DFT results

tetragonal In₂NpCl₆ (P4₂/mnm); r2SCAN+U; mean Bader charge (In) 0.85 e; mean Bader charge (Np) 2.35 e; mean Bader charge (Cl) -0.68 e